Calculated properties

Be3ZnO4, (010)-cut slab, slab thickness of about 10 Å, surface indexed in the ordered cell by DFT (LDA) => calculated bandgap 0.00 eV
MgZnGe2O6 [Cm] by DFT (PBEsol) (remark: doubtful) => hole conductivity effective mass (directional harmonic mean) 1.917 mₑ
Y3C2I [P-3m1], (11-20) surface, 5.6 Å film by MACE-MPA-0 (machine-learned potential) => specific surface energy 1.24 J m⁻²
scheelite lanthanum niobate, (001)-oriented surface, 8.8 Å slab by TPSS (remark: doubtful: it includes the strain energy of another functional's geometry) => specific surface energy 0.63 J m⁻²
2H-aluminum nitride, (10-10)-oriented surface, 8.1 Å slab by DFT (PBE) => electron affinity (EA) 3.12 eV [measured: AlN (wurtzite, P63mc): electron affinity 1.9 eV (298 K)]
Ga3AlAs2Bi2 [Cm] by PET-MAD-S 1.6+D3(BJ) (machine-learned potential) => G_Hill 32.97 GPa, VRH-averaged elastic modulus E 82.25 GPa, VRH Poisson's ratio 0.247, longitudinal sound speed in the polycrystalline material 3.965 km/s, aggregate shear-wave velocity V_S 2.297 km/s, Debye characteristic temperature from elastic data 253.9 K
ZnZr2 [I4/mmm] by DFT (PBE) => DOS within ~0.2 eV of E_F 1.098 states/eV per atom, avg. Fermi velocity v_F 3.171 10⁵ m/s
Ag2CuSn [Pmn21], (100) surface, 4.6 Å film by MACE-MPA-0 (machine-learned potential) => specific surface energy 0.58 J m⁻²